* first transition state in the aqueous cleavage of the Si-H bond of SiH(NH2)2-H (a cluster model of hydrogen-rich nitride or polysilazane) by F⁻, 3 further explicit waters, etchant at 1 mol/L, associative path; at this point: Si-O forms and 2 H transfers: ωB97M-V/SMD//B3LYP-D4 Si(central)–H(leaving) Wiberg index 0.84, IAO atomic charge at the Si centre 1.26 e, IAO atomic charge on the departing H atom -0.25 e, Wiberg index for the partially formed Si-O bond 0.40
* intermediate in the aqueous cleavage of the Si-H bond of Si(SiH3)F2-H (a cluster model of silicon) by water (helped by NH3), 3 further explicit waters, etchant at 1 mol/L, associative path; at this point: adduct: ωB97M-V/SMD//B3LYP-D4 Si(central)–H(leaving) Wiberg index 0.86, IAO atomic charge at the Si centre 1.31 e, IAO atomic charge on the departing H atom -0.22 e, Wiberg bond index of the newly formed Si–O bond 0.68
* first transition state in the aqueous oxidation of the Si-H bond of Si(SiH3)3-H (a cluster model of silicon) by HO2⁻, 2 further explicit waters, etchant at 1 mol/L, multistep oxidation; at this point: Si-O forms: ωB97M-V/SMD//B3LYP-D4 Si(central)–H(leaving) Wiberg index 0.82, IAO atomic charge at the Si centre 0.12 e, IAO atomic charge on the departing H atom -0.23 e, Wiberg index for the partially formed Si-O bond 0.18
* second transition state in the aqueous cleavage of the Si-H bond of SiH2(NH2)-H (a cluster model of hydrogen-rich nitride or polysilazane) by water, 3 further explicit waters, in pure water, associative path; at this point: Si-H breaks and 2 H transfers: ωB97M-V/SMD//B3LYP-D4 Si(central)–H(leaving) Wiberg index 0.25, IAO atomic charge at the Si centre 1.23 e, IAO atomic charge on the departing H atom -0.22 e
* fifth transition state in the aqueous oxidation of the Si-H bond of SiH(NH2)2-H (a cluster model of hydrogen-rich nitride or polysilazane) by H2O2, 3 further explicit waters, etchant at 1 mol/L, multistep oxidation; at this point: H-O forms, Si-H breaks and O-O breaks: ωB97M-V/SMD//B3LYP-D4 (remark: probably too high, as this functional overestimates saddles with a long O-O bond) Si(central)–H(leaving) Wiberg index 0.54, IAO atomic charge at the Si centre 1.36 e, IAO atomic charge on the departing H atom -0.17 e
* the first transition state in the aqueous oxidation of the Si-H bond of Si(SiH3)F2-H (a cluster model of silicon) by H2O2 with NH3, 3 further explicit waters, etchant at 1 mol/L, its parts already together, multistep oxidation; at this point: Si-O forms and H transfer: ωB97M-V/SMD//B3LYP-D4 Si(central)–H(leaving) Wiberg index 0.87, IAO atomic charge at the Si centre 1.28 e, IAO atomic charge on the departing H atom -0.18 e, Wiberg index for the partially formed Si-O bond 0.20